Task: estimate the SevenNet-l3i5 (machine-learned potential) result for ordered In$_{0.2}$Ga$_{0.8}$As in I$\bar{4}$m2.
Answer: arithmetic mean of the Voigt and Reuss shear moduli 28.02 GPa, Young's modulus E in the Hill approximation 72.24 GPa, elastic stiffness c11 98.53 GPa, elastic stiffness c12 30.58 GPa, elastic stiffness c13 43.14 GPa and elastic stiffness c33 82.97 GPa

Q: What does r2SCAN meta-GGA give for Sc$_{2}$Ru$_{3}$Ni$_{3}$C$_{2}$ in P$\bar{4}$m2 ((001) in-plane biaxial strain of -2%)?
A: The volume per atom is 12 A^3/atom.

Q: What does SevenNet-l3i5+D3(BJ) (machine-learned potential) give for SrAl6HfO12 in C2 (-0.75% biaxial strain in the (001) plane)?
A: The strain energy is 0.565 meV per atom and the average in-plane stress (σ$_{xx}$ + σ$_{yy}$)/2 (tensile > 0) is -1.040 GPa.

Q: What does DFT (PBE) give for SrCd2As2 in P-3m1?
A: The volume per atom is 26 A^3/atom.

Task: estimate the DFT (PBEsol) result for GaAlN2 in P3m1 (P3m1 order with 50% unlike pairs).
Answer: total energy with respect to the P3m1 configuration with 17% unlike-atom pairs 2.050 meV per atom

Q: What does DFT (PBE) give for GeHf$_{2}$O$_{6}$ in C2 ((100) in-plane biaxial strain of +1.2%)?
A: The strain energy is 0.243 meV per atom and the average in-plane stress (σ$_{xx}$ + σ$_{yy}$)/2 (tensile > 0) is 0.573 GPa.

Q: What does r2SCAN meta-GGA give for marcasite ruthenium diphosphide (uniaxial strain ∥ [100]: +2%)?
A: The lowest zone-center optical phonon frequency (negative if imaginary) is 192.8 cm⁻¹.

Task: estimate the HSE06@PBE result for ordered Ga$_{0.875}$Al$_{0.125}$As in Cm ((100) in-plane biaxial strain of -1%).
Answer: theoretical electronic band gap 1.1 eV

Q: What does DFT (PBE) give for PbB$_{2}$GeO$_{6}$ in R$\bar{3}$ (-1.5% equibiaxial strain in (0001), other strain components zero)?
A: The average in-plane stress (σ$_{xx}$ + σ$_{yy}$)/2 (tensile > 0) is -5.710 GPa.

Q: What does PET-OMat-S (machine-learned potential) give for ordered W$_{0.5}$Mo$_{0.5}$ in Cmmm?
A: The lowest zone-center optical phonon frequency (negative if imaginary) is 136.4 cm⁻¹.

Task: estimate the r2SCAN meta-GGA result for B2 ruthenium monoaluminide.
Answer: incompressibility 224 GPa
Experimentally, it has a bulk modulus of 208 GPa.

Task: estimate the PBE0 result for Pb$_{2}$HfSnO$_{6}$ in P4/mmm.
Answer: theoretical E$_{g}$ (direct) 4.279 eV